Calculated properties

* alpha-quartz silica in P3_221, pair made of substitutional germanium on the silicon site and the hydrogen interstitial, charge 0, spin 1/2, about C1 symmetry, nucleus: O with 1 Si at 1.62 Å and 1 Ge at 1.76 Å, 1.76 Å from the atom with the most spin: r²SCAN on HSE06 geometries (remark: this charge is never the stable one) e²qQ/h for ¹⁷O -5.34 MHz, Voronoi atomic spin population ρ 0.122 electrons
* disordered RuO2 layer on Ru(0001), with 3.8 OH per nm² (a model of ruthenium's native oxide), reaction O-H* + TiCl4 → O-TiCl3* + HCl, 1.57 nm² cell: optB88-vdW//r²SCAN+rVV10 (remark: not checked against measurements; its electronic state is in doubt; one patch of a glass that a learned potential made; other bonds change too) by-product desorption energy 0.38 eV
* N on O's site in amorphous Ga-Zn oxide (Ga:Zn = 1:1), at an O site originally bonded to Ga at 1.83 Å, Ga at 1.84 Å, Zn at 1.98 Å, Fermi level at the conduction band minimum, against ½N2 and ½O2: HISS (remark: a learned potential made the glass; not checked against measurements, and a related check on crystals missed; a single hole may be bound too weakly; one site in one model) formation energy in charge state 0 4.59 eV
* InGaZnO4 in a low-density amorphous state at 4.75 g/cm³, O atom (bonded to 1 In, 1 Ga and 1 Zn; to 2 In, 1 Ga and 1 Zn without the defect; 2.78 Å from the defect) at an O vacancy holding one H (charge -1; as H on metal; the missing O was bonded to 2 In and 1 Ga; nearest metals Ga at 1.7 Å, In at 1.9 Å, Ga at 3.3 Å, Zn at 3.6 Å and In at 3.7 Å): LAK on r²SCAN geometries (remark: such values missed their lab check; a learned potential made the glass; it may ionize in a larger cell; metals trap two of the electrons, and in HSE06 such forms are almost never as stable as charge +1) electric quadrupole coupling constant C_Q of the O-17 nucleus 3.92 MHz
* TS2 structure on the Hf–O cleavage pathway of Hf(OH)3-OHf(OH)3 (a molecular model of HfO2) reacting with HBr in water, 3 further explicit waters, etchant at 1 mol/L, its parts already together, a path on which the metal first binds the new group; at this point: Hf-O breaks: B3LYP-D4/C-PCM internuclear distance of the scissile Hf–O bond to the leaving group 3.193 Å, magnitude of the imaginary vibrational frequency 84 cm⁻¹
* neodymium-doped ZrO2 in the polar Pca2_1 phase, Nd on 6.25% of cation sites with compensating V_O on 1.56% of O sites, zero external stress, single Zr30Nd2O63 SQS cell, concerted ferroelectric switching via tetragonal geometry: HSE06 on r²SCAN+rVV10 geometries (remark: 4f levels left out) computed energy band gap (at the transition state) 4.97 eV
* gaseous AuMe2, name: dimethylgold: ωB97M-V without VV10//ωB97X-D3(BJ) (remark: not checked against measurements) rotationally averaged electronic polarisability in the static limit 10.8 Å³
* a-HfO2 (6.7 OH/nm²), Cl atom (in Cl4MoO; bonded to Mo; one of 3 alike) of reacted MoOCl4 (split into Cl3MoO (on O) and Cl (on Hf)), adsorbed at an areal density of 0.84/nm²: PBEsol ΔSCF on r²SCAN+rVV10 geometries (remark: its lab check passed, but had no case like this; one small patch, and a learned potential made the glass; other products may be lower; less sure, as electrons probably drifted into a level that the hole pulls down) Cl 2p3/2 binding energy (referenced to the vacuum level of the adsorbate-free surface, calibrated to one measured line) 202.99 eV
* the gas-phase reaction Al(CH3CH(CH2)CH3)2(CH3O) → Al(CH3CH(CH2)CH3)(CH3CHCH2)(CH3O) + CH3: a collision-limit estimate on r²SCAN-D4//PBE0-D3(BJ) with Lindemann falloff (remark: not checked against measurements) log₁₀ kub (s⁻¹), upper bound at T = 300 °C and p(N2) = 100 Pa -7.2
* gas-phase electron-impact dissociative ionization Rh(OH) + e⁻ → Rh⁺ + OH + 2e⁻: r²SCAN-D4//ωB97X-D3(BJ) (remark: not checked against measurements; an atom's spin-orbit lowering may be too small) thermochemical onset at 0 K 10.76 eV
* fully lithiated graphite (C6Li): r²SCAN (remark: not checked against measurements) λep 0.346, transport electron-phonon coupling constant λtr along a 0.364, c-axis transport electron–phonon coupling constant 0.368, logarithmic average phonon frequency ω_log 95.5 meV
* clean Si(001)-2×1, reaction Sb (adatom) + Si (top layer) → Sb (top layer) + Si (adatom) (an adatom's exchange into the top layer), 2.36 nm² cell: transition-state theory on RPBE//r²SCAN+rVV10 (remark: not checked against measurements; a bare dimer is flat rather than buckled in some state; its electronic state is in doubt; other bonds change too) log10 of k in 1/s for the activated step at a temperature of 400 °C 1.3, log10 of k in 1/s for the activated step at a temperature of 600 °C 4.0, log10 of k in 1/s for the activated step at a temperature of 800 °C 5.8, log10 of k in 1/s for the activated step at a temperature of 1000 °C 7.0